Crystal & Symmetry & Functional & Remark & Largest atomic moment [μB] & Magnetisation [T] \\
\hline
Cr$_{3}$Li$_{5}$O$_{8}$ & No. 96 & r2SCAN+U & the magnetic order is undecided & 2.28 & 0.60 \\